When an Ag substitutional on Ru in tetragonal Ta6VRu (I4/mmm) (substituted fraction x = 1/4) is calculated with HISS, the density of states within about 0.4 eV of the Fermi level is 0.713 states/eV per atom.
When a neutral Mg-on-Sn antisite in rhombohedral Mg4Ag3Sn (R-3m) (relative to the pure elements, supercell of 32 atoms) is calculated with TM (remark: doubtful: it includes the strain energy of another functional's geometry), the defect formation energy is 0.52 eV.
We ran optB88-vdW on the (10-10) surface of Ti3Ir2Ge3 (P-62m) (6.1 Å film) and found that its calculated band gap is 0.00 eV.
When a neutral missing Cu atom (site 1 of 2) in hexagonal YbCu2 (P63/mmc) (Yb-rich case, periodic cell with 36 atoms) is calculated with HSE06 hybrid DFT (remark: doubtful: it includes the strain energy of another functional's geometry), the defect formation energy is 0.78 eV.
When a neutral Cu-on-Ge antisite in hexagonal copper germanide (P63/mmc) (calculated in a cell of 24 atoms) is calculated with GGA-PBEsol, the density of states within about 0.4 eV of the Fermi level is 0.297 states/eV per atom.
When a K substitutional on Na in monoclinic NaLi2LaBi2 (C2/m) (substituted fraction x = 1/4) is calculated with optB88-vdW, the calculated widest gap near the Fermi level is 0.294 eV and the calculated gap between filled and empty levels is 0.294 eV.
When the (110) surface of Ru2IrSi3 (P4/mmm) (4.2 Å film) is calculated with GGA-PBEsol, the surface energy is 1.67 J/m2.
We ran HISS on a sheet of InSbSe3 and found that its electron affinity is 4.67 eV.
We ran HSE12s on rhombohedral BaSrPBr (R3m) and found that its calculated widest gap near the Fermi level is 1.922 eV and its calculated gap between filled and empty levels is 1.922 eV.
When the (100) facet of MnP-type rhodium monoarsenide (11.2 Å thick layer) is calculated with DFT-LDA (remark: doubtful: it includes the strain energy of another functional's geometry), the surface energy is 1.93 J/m2.
When tetragonal MgMn2Rh3 (P4/mmm) is calculated with r2SCAN meta-GGA, the density of states within about 0.4 eV of the Fermi level is 0.798 states/eV per atom, the spin polarisation near the Fermi level is 55.08 % and the largest spin moment on one atom is 3.784 μB.
We ran HSE06+D3 on a two-dimensional crystal of monoclinic Hf3TiS2Se6 (C2) (1-layer) and found that its electron affinity is 5.11 eV.
We ran r2SCAN meta-GGA on the (010) surface of Pd8AgZn2 (Immm) (10.3 Å film) and found that its density of states within about 0.2 eV of the Fermi level is 0.975 states/eV per atom.
When the (001) facet of tetragonal NiBi2O6 (P42/mnm) (9.8 Å thick layer) is calculated with PBEsol+DMFT, the largest lasting moment of a d shell in the paramagnet is 0.053 μB and the largest instantaneous moment of a d shell is 1.228 μB.
When neutral interstitial H in trigonal SrCoO6At (P312) (calculated in a cell of 27 atoms) is calculated with DD-RSH-CAM, the calculated widest gap near the Fermi level is 2.426 eV, the calculated gap between filled and empty levels is 2.426 eV and the net spin moment of the cell is 1 μB.
We ran WC on the (100) facet of tetragonal LaPt2Zn4 (P42/mnm) (11.3 Å thick layer) and found that its work function is 3.80 eV.
When a (10-10) surface slab of Nb2IrAl3 (around 9 Å in thickness, indices relative to the ordered structure's axes) is calculated with HSE06 hybrid DFT, the work function is 3.92 eV.
We ran SCAN+rVV10 on rhombohedral KClF2 (R-3m) and found that its mean electron mass is 1.17 m_e.
When the (110) facet of orthorhombic cesium peroxide (Cmce) (15.9 Å thick layer) is calculated with HSE06 hybrid DFT, the calculated band gap is 1.97 eV.
When HfPtZn (Cmcm) is calculated with GGA-PBEsol, the bulk modulus is 176 GPa.
When the (010) facet of monoclinic CaTi2WO8 (C2/m) (9.6 Å thick layer) is calculated with PBEsol+DMFT, the largest lasting moment of a d shell in the paramagnet is 0.000 μB and the largest instantaneous moment of a d shell is 1.181 μB.
We ran r2SCAN meta-GGA on a neutral missing Ag atom in orthorhombic RuAgO3 (Pmmm) (relative to the pure elements, supercell of 30 atoms) and found that its defect formation energy is 0.71 eV.
When the (100) facet of tetragonal BaMg2As2 (I4/mmm) (4.3 Å thick layer) is calculated with DFT-LDA, the calculated band gap is 1.12 eV.
We ran GGA-PBEsol on a Hf substitutional on Ca in orthorhombic CaTi2O4 (Cmcm) (substituted fraction x = 1/6) (remark: doubtful: two programs disagree under PBEsol) and found that its substitution energy is 1.89 eV.
We ran HSE06 hybrid DFT on the (010) surface of In2GaP2As (Cm) (10.2 Å film) and found that its surface energy is 0.63 J/m2.
When neutral interstitial H in tetragonal TiMo5Pt2 (P-4m2) (calculated in a cell of 32 atoms) is calculated with HISS, the density of states within about 0.4 eV of the Fermi level is 0.711 states/eV per atom.
We ran optB88-vdW on the (10-10) facet of hexagonal Y2Rh3Si (P63/mmc) (4.7 Å thick layer) and found that its work function is 3.42 eV.
We ran GGA-PBEsol on a Cd substitutional on Ga (5-fold site) in tetragonal PuGa6 (P4/nbm) (substituted fraction x = 1/24) (remark: not the ground state) and found that its lattice constant a is 5.868 Å, its lattice constant c is 7.636 Å, its mean distance from the doped site to its 5 nearest neighbours is 2.634 Å and its change in volume per atom is 1.423 %.
We ran rev-vdW-DF2 on MoReS2Se2 (Pm) and found that its calculated band gap is 0.00 eV.
We ran SOGGA on the (100) facet of monoclinic EuSnF7 (P21) (11.8 Å thick layer) and found that its largest spin moment on one atom is 5.950 μB.
When the (11-20) surface of CdAl4Sb4S (R3m) (6.5 Å film) is calculated with r2SCAN meta-GGA, the calculated smallest direct gap is 0.605 eV.
When orthorhombic CsUTiTe5 (Pmma) is calculated with PET-OMat-S (machine-learned potential), the energy of formation is -0.82 eV/atom.